Computed values

## Ca₂BiTaO₆ (Cmc2₁), T = 300 K
DFT-r2SCAN results
grain-interior phonon thermal conductivity parallel to a at 100 nm grain size: 1.0 W m⁻¹ K⁻¹
b-axis lattice thermal conductivity of a single 100 nm grain: 0.80 W m⁻¹ K⁻¹
intragrain lattice thermal conductivity along c for a grain size of 100 nm: 1.3 W m⁻¹ K⁻¹

## SrFe₂(SeO₃)₄ (P2/m), T = 300 K
r2SCAN+U results
grain-interior phonon thermal conductivity parallel to a at 100 nm grain size: 2.0 W m⁻¹ K⁻¹
b-axis lattice thermal conductivity of a single 100 nm grain: 3.5 W m⁻¹ K⁻¹
intragrain lattice thermal conductivity along c for a grain size of 100 nm: 2.0 W m⁻¹ K⁻¹

## Lu₂S₃ (R3̄c), T = 600 K
DFT-r2SCAN results
grain-interior phonon thermal conductivity parallel to a at 100 nm grain size: 1.8 W m⁻¹ K⁻¹
b-axis lattice thermal conductivity of a single 100 nm grain: 1.8 W m⁻¹ K⁻¹
intragrain lattice thermal conductivity along c for a grain size of 100 nm: 2.1 W m⁻¹ K⁻¹

## MgFeCrO₄ (Imma), T = 300 K
r2SCAN+U results
grain-interior phonon thermal conductivity parallel to a at 100 nm grain size: 13 W m⁻¹ K⁻¹
b-axis lattice thermal conductivity of a single 100 nm grain: 14 W m⁻¹ K⁻¹
intragrain lattice thermal conductivity along c for a grain size of 100 nm: 12 W m⁻¹ K⁻¹

## AlSnO3 (P-31m), at 600 K
DFT-r2SCAN results
grain-interior phonon thermal conductivity parallel to a at 100 nm grain size: 6.6 W m⁻¹ K⁻¹
b-axis lattice thermal conductivity of a single 100 nm grain: 6.6 W m⁻¹ K⁻¹
intragrain lattice thermal conductivity along c for a grain size of 100 nm: 3.1 W m⁻¹ K⁻¹

## Zn₂CoWO₆ (R3), T = 300 K
r2SCAN+U results
grain-interior phonon thermal conductivity parallel to a at 100 nm grain size: 2.1 W m⁻¹ K⁻¹
b-axis lattice thermal conductivity of a single 100 nm grain: 2.1 W m⁻¹ K⁻¹
intragrain lattice thermal conductivity along c for a grain size of 100 nm: 1.9 W m⁻¹ K⁻¹

## Lu7YO12 (I212121), at 600 K
DFT-r2SCAN results
grain-interior phonon thermal conductivity parallel to a at 100 nm grain size: 3.4 W m⁻¹ K⁻¹
b-axis lattice thermal conductivity of a single 100 nm grain: 3.5 W m⁻¹ K⁻¹
intragrain lattice thermal conductivity along c for a grain size of 100 nm: 3.5 W m⁻¹ K⁻¹

## Ba₃Te₄O₁₁ (P1̄), T = 300 K
DFT-r2SCAN results
grain-interior phonon thermal conductivity parallel to a at 100 nm grain size: 0.77 W m⁻¹ K⁻¹
b-axis lattice thermal conductivity of a single 100 nm grain: 0.61 W m⁻¹ K⁻¹
intragrain lattice thermal conductivity along c for a grain size of 100 nm: 0.64 W m⁻¹ K⁻¹